Computed values

orthorhombic Sn2OFBr in Cmme was studied in DFT-r2SCAN, where its hole eff. mass (directional harmonic avg.) equals 1.511 m0.

A chlorine substitutional on selenium (site 2 of 3) in trigonal Cd5ZnSe5Te in P3 (sublattice concentration 1/15) was studied in DFT-r2SCAN, where its a-axis length equals 7.541 angstrom, its unit cell dimension c equals 7.083 angstrom, its mean dopant–neighbour distance over the 4 closest atoms equals 2.799 angstrom and its volume change per atom equals 1.297 %.

Within mBEEF, YAg6Al4 in P-6m2 is found to have a near-Fermi-level density of states (DOS, window half-width ≈ 0.4 eV) of 0.327 states/eV per atom.

Within r²SCAN+rVV10, Au2Sn2Sb in Cmc21 is found to have a near-Fermi-level density of states (DOS, window half-width ≈ 0.4 eV) of 0.380 states/eV per atom.

the rhombohedral MnHgTe2(11-20) surface in R-3m (film 7.6 angstroms in thickness) was studied in DFT-r2SCAN (remark: doubtful: it includes the strain energy of another functional's geometry), where its surface energy γ equals 0.35 J m-2.

Within DFT-PBEsol, 8H-SiC is found to have a calculated largest Eg near the Fermi energy of 1.660 eV and a calculated gap between the highest occupied and lowest unoccupied levels of 1.660 eV. As measured, it has a band gap of 2.86 eV (8H, indirect, exciton gap).

Within DFT-r2SCAN, orthorhombic IrNi6CuAg4 in Imm2 (remark: doubtful) is found to have a formation energy referenced to the Immm phases of IrNi6Cu5 and IrNi6Ag5 of 30.33 meV per atom.

A (110)-cut slab of V3W6Cr2 (thickness: approx. 8 Å, indexing: ordered cell, substitution: Mo for outermost Cr) was studied in DFT-r2SCAN, where its near-Fermi-level density of states (DOS, window half-width ≈ 0.2 eV) equals 0.719 states/eV per atom.

Within DFT-PBEsol, a nitrogen substitutional on oxygen (next to 1 Si) in tetragonal SnGeSi2O8 in P-4 (sublattice concentration 1/16) is found to have a total spin moment per cell of 1 μ_B and a largest on-site spin moment of 0.601 μ_B.

Within DFT-HSE06, hexagonal CeIrAlH2 in P6_3/mmc (remark: doubtful: the run may have ended in a false, metastable or unconverged electronic or spin state) is found to have a near-Fermi-level density of states (DOS, window half-width ≈ 0.4 eV) of 0.520 states/eV per atom, a spin polarization ratio near the Fermi energy of 47.68 % and a largest on-site spin moment of 0.682 μ_B.

A neutral sulfur-on-selenium antisite defect (site 2 of 2) in monoclinic Pb7S3Se4 in C2/m (supercell size: 42 atoms, reference: pure elements) was studied in DFT-HSE06, where its defect formation enthalpy ΔHf equals 0.10 eV.

the tetragonal RhCo4Al5(110) surface in P4/mmm (film 8.1 angstroms in thickness) was studied in DFT-r2SCAN, where its average distance from each atom to its closest neighbor equals 2.422 angstrom, its slab thickness between the outermost nuclei equals 6.276 angstrom and its minimum distance between any two atoms equals 2.368 angstrom.

the tetragonal NiB(110) surface in I4_1/amd (film 5.2 angstroms in thickness) was studied in DFT-PBEsol, where its surface energy γ equals 1.85 J m-2.

the tetragonal TaTi2O6(001) surface in P4_2/mnm (film 4.5 angstroms in thickness) was studied in DFT-r2SCAN, where its net spin moment equals 0.11 Bohr magnetons per atom.

Within DFT-HSE06, a tin substitutional on aluminum in tetragonal CoGa4Al in I4/mcm (sublattice concentration 1/4) is found to have a near-Fermi-level density of states (DOS, window half-width ≈ 0.4 eV) of 0.252 states/eV per atom.

cubic Mg2AuAg in Fm-3m was studied in TM, where its near-Fermi-level density of states (DOS, window half-width ≈ 0.2 eV) equals 0.273 states/eV per atom and its Fermi velocity averaged over the Fermi surface equals 12.65 10⁵ m/s.